| Compound | Space group | Method | Result |
|---|---|---|---|
| BaAl4O7 | C2/c | r²SCAN | rms displacement along one axis at 0 K (Ba) 0.038 Å; rms displacement along one axis at 0 K (Al) 0.044 Å; rms displacement along one axis at 0 K (O) 0.057 Å |
| CuCdVO4 | Cmcm | r²SCAN | rms displacement along one axis at 0 K (Cu) 0.060 Å; rms displacement along one axis at 0 K (Cd) 0.039 Å; rms displacement along one axis at 0 K (V) 0.039 Å; rms displacement along one axis at 0 K (O) 0.062 Å |